Simulation summary

MgZn3Hg2S2Se4 [Cm] was studied in GGA-PBEsol, where its direction-averaged hole mass m_h (harmonic mean) equals 0.179 mₑ. Sc5GaN6 [C2/m] (+3% biaxial strain in the (001) plane) was studied in MS1, where its direction-averaged hole mass m_h (harmonic mean) equals 0.426 mₑ. ZrMo2S8 [P-3m1] was studied in r2SCAN meta-GGA, where its direction-averaged hole mass m_h (harmonic mean) equals 0.713 mₑ. RuWO4 [I4_1md] was studied in mBEEF, where its direction-averaged hole mass m_h (harmonic mean) equals 0.950 mₑ. Within optB88-vdW, PbSrTi2O6 [P4/mmm] (remark: doubtful) is found to have a direction-averaged hole mass m_h (harmonic mean) of 1.491 mₑ. MgCdZn4S6 [Cm] was studied in r2SCAN meta-GGA, where its direction-averaged hole mass m_h (harmonic mean) equals 0.532 mₑ. Within PBEsol+D3(BJ), BaLaNO [R3m] (biaxial ε_∥ = -2.4%, (0001) plane) is found to have a direction-averaged hole mass m_h (harmonic mean) of 1.024 mₑ. Ag2ZnSiSe2Te2 [C2] (at the lattice parameters of Ag2CdSiSe2Te2) was studied in r2SCAN meta-GGA, where its direction-averaged hole mass m_h (harmonic mean) equals 0.235 mₑ. Within rVV10, C7H5P [Pc] (remark: doubtful) is found to have a direction-averaged hole mass m_h (harmonic mean) of 2.493 mₑ. gamma-Ge3N4 was studied in PBEsol+D3 (remark: doubtful), where its direction-averaged hole mass m_h (harmonic mean) equals 0.899 mₑ. Within GGA-PBEsol, SrMoS4 [I41/amd] (+1.5% biaxial strain in the (001) plane) is found to have a direction-averaged hole mass m_h (harmonic mean) of 1.825 mₑ, a total energy per atom referenced to zero strain of 1.657 meV/atom and a ⟨σ_∥⟩ (tension positive) of 0.749 GPa. Within mTASK, ordered MgSe0.125Te0.875 [Pmm2] (under uniaxial strain of +3% in the [010] direction) is found to have a direction-averaged hole mass m_h (harmonic mean) of 0.602 mₑ. Within r2SCAN+D3(BJ), ordered W0.75Mo0.25SeTe [Cm] (under uniaxial strain of -1% in the [100] direction) is found to have a direction-averaged hole mass m_h (harmonic mean) of 1.105 mₑ, a total energy per atom referenced to zero strain of 0.399 meV/atom and a uniaxial stress (tension positive) of -0.476 GPa. Li4HF3 [Pm-3m] (under uniaxial strain of +1.5% in the [111] direction) was studied in HSE06 hybrid DFT (remark: doubtful: the differences between the cells may be largely numerical noise or rounding), where its direction-averaged hole mass m_h (harmonic mean) equals 2.035 mₑ. B5AlN4P2 [R3] (biaxial ε_∥ = -0.5%, (0001) plane) was studied in TASK, where its direction-averaged hole mass m_h (harmonic mean) equals 0.645 mₑ. C8H7NO2 [P2_1] was studied in r2SCAN+D4 (remark: doubtful), where its direction-averaged hole mass m_h (harmonic mean) equals 2.259 mₑ. Within r2SCAN+rVV10, Sn2ZrSSe5 [P3m1] (remark: doubtful) is found to have a direction-averaged hole mass m_h (harmonic mean) of 1.632 mₑ. SrAuO2 [C2/m] (under uniaxial strain of -1.5% in the [010] direction) was studied in mBJ, where its direction-averaged hole mass m_h (harmonic mean) equals 0.813 mₑ. Within SCAN+rVV10, ScAsS4 [I-4] is found to have a direction-averaged hole mass m_h (harmonic mean) of 1.472 mₑ. Within TASK, W2Mo2SeTe7 [P3m1] (+2% uniaxial strain along [1-100]) is found to have a direction-averaged hole mass m_h (harmonic mean) of 1.220 mₑ. Within HLE17, CO2 [Pa-3] (under uniaxial strain of +3% in the [110] direction) (remark: doubtful) is found to have a direction-averaged hole mass m_h (harmonic mean) of 6.641 mₑ. Within r2SCAN meta-GGA, CaPb2Te3 [Immm] (uniaxial ε_[010] = +1%, ε_⊥ = 0) is found to have a direction-averaged hole mass m_h (harmonic mean) of 0.185 mₑ, a total energy per atom referenced to zero strain of 1.052 meV/atom and a uniaxial stress (tension positive) of 0.997 GPa. LiAgIn2Se4 [I-4] was studied in GLLB-SC, where its direction-averaged hole mass m_h (harmonic mean) equals 0.570 mₑ. Rb2SrSn2Se4 [C2/m] (at the lattice parameters of Rb2SrSn2S4) was studied in r2SCAN meta-GGA (remark: doubtful), where its direction-averaged hole mass m_h (harmonic mean) equals 0.671 mₑ. MgCd5S6 [C222] was studied in GGA-PBEsol, where its direction-averaged hole mass m_h (harmonic mean) equals 0.351 mₑ. Ta2MoO8 [Cmm2] (+4.5% shear strain between [010] and [001]) was studied in r2SCAN meta-GGA (remark: doubtful: the cells may differ in a second way, such as a distortion that only some of them made, so their differences needn't come from the stated change), where its direction-averaged hole mass m_h (harmonic mean) equals 2.414 mₑ and its total energy per atom referenced to zero strain equals 4.223 meV/atom. A two-dimensional (2D) nanosheet of ordered InSe0.5S0.5 was studied in LDA+SOC, where its direction-averaged hole mass m_h (harmonic mean) equals 4.579 mₑ. ScGa6As7 [R3m] was studied in r2SCAN meta-GGA, where its direction-averaged hole mass m_h (harmonic mean) equals 0.220 mₑ. Within r2SCAN+rVV10, Mg3La2O6 [R3m] is found to have a direction-averaged hole mass m_h (harmonic mean) of 2.659 mₑ. Within r2SCAN meta-GGA, Sc2Hg3Sb4 [P-43m] (under uniaxial strain of +1.2% in the [110] direction) is found to have a direction-averaged hole mass m_h (harmonic mean) of 0.137 mₑ, a total energy per atom referenced to zero strain of 0.525 meV/atom and a uniaxial stress (tension positive) of 0.457 GPa. Within r2SCAN meta-GGA, Cu2CdSiTe4 [Ama2] is found to have a direction-averaged hole mass m_h (harmonic mean) of 0.198 mₑ. Sr2ScAgO6 [Fm-3m] was studied in GGA-PBEsol (remark: doubtful), where its direction-averaged hole mass m_h (harmonic mean) equals 1.210 mₑ.